DFT results

compound; case; method; remark; result
glassy As2Se3; reaction As-As + H2 → As-H + H-As of one molecule with one As-As bond, averaged over 2 representative bonds; r2SCAN+rVV10; "barely checked against measurements; a learned potential made the glass; probably about 0.2 eV too low, to judge by coupled cluster on molecules; many such bonds gave no path"; "transition-state energy (relative to the free gas and the empty glass) 1.86 eV; activation barrier (from the molecule's lowest state beside the bond) 1.74 eV"
amorphous SiO2 of low density; reaction Si-O + H2 → Si-H + H-O of one molecule with one Si-O bond, mean over 3 typical bonds; r2SCAN on r2SCAN+rVV10 geometries; "barely checked against measurements; the glass is a bond-switching model; probably about 0.2 eV too low, to judge by coupled cluster on molecules; at some sites the attacked bond doesn't fully break"; "transition-state energy (relative to the free gas and the empty glass) 2.65 eV; activation barrier (from the molecule's lowest state beside the bond) 2.64 eV"
glassy Y2O3; reaction Y-O + NH3 → Y-NH2 + H-O of one molecule with one Y-O bond, single reaction site picked for a low TS: breaking bond 2.19 Å, first shell of attacked Y 6 O, first shell of leaving O 3 Y, angles to the bond at leaving atom 113° and 124°; PBE0-D3(BJ) on r2SCAN+rVV10 geometries; "barely checked against measurements; a learned potential made the glass; other bonds change too; probably about 0.2 eV too low, to judge by coupled cluster on molecules; the search is unsure in glasses with a metal; the attacked bond doesn't fully break; includes a lasting rearrangement of the glass"; transition-state energy (relative to the free gas and the empty glass) -0.28 eV
amorphous SiO2 with one OH group to six Si (modelled as Si36O75H6); reaction Si-OH + CH3OH → Si-OCH3 + H2O of one molecule with one Si-OH bond, lowest found in a search over such bonds; PBE0-D3(BJ) on r2SCAN+rVV10 geometries; "barely checked against measurements; the glass is a bond-switching model; probably about 0.2 eV too low, to judge by coupled cluster on molecules"; transition-state energy (relative to the free gas and the empty glass) 0.59 eV
mono-H-terminated Si(100)-(2×1) (one H bonded to each dimer atom); etch step I(g) → I (on its neighbour Si and a further Si), with the surface's Si-Si parted (the first reaction of I• near the Si-Si back bond of (*Si)2(*SiH)SiI), surface area of 1.18 nm² per cell; HSE06-D3(BJ)//r2SCAN+rVV10 with a ωB97M-V cluster correction; "r2SCAN+rVV10 missed its lab check on barriers; a barrierless path may exist; a lower path may exist; another bond may react more easily; semilocal DFT tends to lower or remove radicals' barriers; the saddle may be that of another motion; without the halogen atom's spin-orbit coupling"; transition-state energy (relative to the separated reactants) -0.01 eV
H-containing amorphous SiOCN (11 at.% H, simulated as Si40O40N18C10H14); reaction Si-C + H2S → Si-SH + H-C of one molecule with one Si-C bond, attack on one representative Si center with 2 O, 1 N and 1 C neighbors, breaking its 1.88 Å bond to C with 2 H and 2 Si neighbors at 106°, 106° and 129° to that bond; r2SCAN+rVV10; "barely checked against measurements; the glass is a bond-switching model; probably about 0.2 eV too low, to judge by coupled cluster on molecules"; "transition-state energy (relative to the free gas and the empty glass) 2.41 eV; activation barrier (from the molecule's lowest state beside the bond) 1.98 eV"
glassy CaMgSi2O6; reaction Ca-O + NH3 → Ca-NH2 + H-O of one molecule with one Ca-O bond, one 2.38 Å bond, chosen for its low-lying saddle point, between the attacked Ca (bonded to 5 O) and the leaving O (bonded to 1 Si and 3 Ca, at 112°, 118° and 136° to the bond); r2SCAN+rVV10; "barely checked against measurements; a learned potential made the glass; other bonds change too; probably about 0.2 eV too low, to judge by coupled cluster on molecules; the search is unsure in glasses with a metal"; "transition-state energy (relative to the free gas and the empty glass) 0.80 eV; activation barrier (from the molecule's lowest state beside the bond) 0.84 eV"
a-Si3N4 surface model with 4.3 NH2 sites and 4.3 NH sites per nm²; etch step (*N)3Si(NH2) + HF(g) + NH3(g) → (*N)3SiF + NH3(g) + NH3(g) (HF replacing NH2, with NH3 as the proton's relay), initial d(Si-N) = 1.73, 1.73, 1.79, 1.79 Å at the reacting Si, 1.73 Å bond broken, cell area 1.16 nm²; r2SCAN+rVV10; "this method missed its lab check on barriers; its edge-sharing tetrahedra may be unusually reactive; one patch of a glass that a learned potential made; one site of one small amorphous model; the surface is metastable, as it has a lower form"; "transition-state energy (relative to the separated reactants) -0.41 eV; reverse barrier (from the adsorbed products) 1.33 eV"
glassy TeO2; reaction Te-O + HF → Te-F + H-O of one molecule with one Te-O bond, attack on the Te of an TeO4 unit at one 1.89 Å bond chosen for a low saddle point, leaving O shared by 2 Te with a bridging angle of 107°; rev-vdW-DF2 on r2SCAN+rVV10 geometries; "barely checked against measurements; a learned potential made the glass; probably about 0.2 eV too low, to judge by coupled cluster on molecules; the highest of 3 saddles"; "transition-state energy (relative to the free gas and the empty glass) -0.29 eV; activation barrier (from the molecule's lowest state beside the bond) 0.44 eV"
borophosphosilicate glass with three B and two P to 14 Si (modelled as Si28B6P4O75); reaction B-O + H2S → B-SH + H-O of one molecule with one B-O bond, at one 1.38 Å bond picked as typical, with the attacked B bonded to 3 O, and the leaving O to 1 B and 1 P at an angle of 142° to the bond; PBE0-D3(BJ) on r2SCAN+rVV10 geometries; "barely checked against measurements; the glass is a bond-switching model; probably about 0.2 eV too low, to judge by coupled cluster on molecules"; "transition-state energy (relative to the free gas and the empty glass) 1.85 eV; activation barrier (from the molecule's lowest state beside the bond) 1.99 eV"
silicon-rich amorphous SiN:H network in which H makes up 13% of the atoms (Si52N56H16 cell); reaction Si-H + NH3 → Si-NH2 + H2 of one molecule with one Si-H bond, at one 1.49 Å bond picked for a low product, with the attacked Si bonded to 1 H, 2 N and 1 Si, and the leaving H to 1 Si; r2SCAN+rVV10; "barely checked against measurements; the glass is a bond-switching model; probably about 0.2 eV too low, to judge by coupled cluster on molecules"; "transition-state energy (relative to the free gas and the empty glass) 0.71 eV; activation barrier (from the molecule's lowest state beside the bond) 1.19 eV"
amorphous HfSiO4; reaction Si-O + NH3 → Si-NH2 + H-O of one molecule with one Si-O bond, at one 1.62 Å bond picked as typical, with the attacked Si bonded to 4 O, and the leaving O to 2 Si at an angle of 138° to the bond; r2SCAN on r2SCAN+rVV10 geometries; "barely checked against measurements; a learned potential made the glass; other bonds change too; probably about 0.2 eV too low, to judge by coupled cluster on molecules; the search is unsure in glasses with a metal"; transition-state energy (relative to the free gas and the empty glass) 2.55 eV
glassy TiO2; reaction Ti-O + H2S → Ti-SH + H-O of one molecule with one Ti-O bond, single reaction site chosen for low ETS and low E_product, 2.08 Å bond, first shell of attacked Ti: 5 O, of leaving O: 2 Ti, θ(Ti–O–Ti) = 143°; rev-vdW-DF2 on r2SCAN+rVV10 geometries; "barely checked against measurements; a learned potential made the glass; other bonds change too; probably about 0.2 eV too low, to judge by coupled cluster on molecules; the search is unsure in glasses with a metal; the attacked bond doesn't fully break; includes a lasting rearrangement of the glass"; transition-state energy (relative to the free gas and the empty glass) 0.85 eV